PET-OMAD-S+D3(BJ) (machine-learned potential) gives Sc2InAlN4 in P3m1 a bulk modulus B of 148 GPa.
MACE-MPA-0 (machine-learned potential) gives BaLi2GeSe4 in I-42m a bulk modulus B of 32 GPa.
PW91 predicts that zincblende AlAs has a bulk modulus B of 68 GPa. In experiments on AlAs (F-43m), the bulk modulus is 74 GPa (zincblende).
MACE-MPA-0 (machine-learned potential) predicts that Cd2ZnCuGe2O8 in Pm has a bulk modulus B of 73 GPa.
PBEsol gives PdPt3S3Te in Pm a bulk modulus B of 121 GPa.
PBE gives ordered AlP0.25As0.75 in Pmm2 a bulk modulus B of 71 GPa.
MACE-MPA-0+D3(BJ) (machine-learned potential) predicts that ordered As2S1.5Se1.5 in Cm has a bulk modulus B of 24 GPa.
PW91 predicts that Pd in Fm-3m has a bulk modulus B of 168 GPa. As measured, it has a bulk modulus of 180.8 GPa (300 K).
PBEsol predicts that CdInGaSe4 in I-4 has a bulk modulus B of 34 GPa.
PBE predicts that ordered Cs0.25K0.75Cl in Im-3m has a bulk modulus B of 17 GPa.
PET-OMat-S (machine-learned potential) gives Ni2CuSn in Ama2 a bulk modulus B of 148 GPa.
WC predicts that ordered In0.25Ga0.75Sb in P-43m has a bulk modulus B of 49 GPa.
PBE predicts that InGaAlAs3 in Imm2 has a bulk modulus B of 58 GPa.
optB88-vdW gives TaWTe4 in P-6m2 a bulk modulus B of 37 GPa.
PET-OMAD-S+D3(BJ) (machine-learned potential) predicts that Bi2InSbTe6 in Pm has a bulk modulus B of 46 GPa.
vdW-DF predicts that CsK3I2Br2 in I4/mmm has a bulk modulus B of 16 GPa.